[GGA-PBEsol] magnesium mercury sulfide MgHg₂S₃ in Cmc2₁: formation energy = -0.6 eV/atom
[MACE-MPA-0 (machine-learned potential)] Co5Al3Ga3 in Imm2: formation energy = -0.4 eV/atom
[r²SCAN+D3(BJ)-ATM] hexagonal BaTiO3 in P63/mmc: formation energy = -3.5 eV/atom [lab value: BaTiO3 (P4mm): formation enthalpy -1659.8 kJ/mol (298 K)]
[PET-MAD-S 1.6 (machine-learned potential)] Nb-Mo-W compound Nb₂Mo₇W₅ in Pm: formation energy = 0.0 eV/atom
[GGA-PBEsol] calcium nickel ruthenium germanide CaNiRuGe₂ in I4̄m2: formation energy = -0.6 eV/atom
[PET-MAD-S 1.6 (machine-learned potential)] Br₂ClGeIRb₂ in Immm: formation energy = -1.5 eV/atom
[r²SCAN] Ca-Zn compound CaZn in R3̄m: formation energy = -0.2 eV/atom
[r²SCAN+SOC] Ti-Pt-Ag-Al compound Ti₂PtAgAl₂ in P6̄m2 (remark: doubtful: it includes the strain energy of another functional's geometry): formation energy = -0.6 eV/atom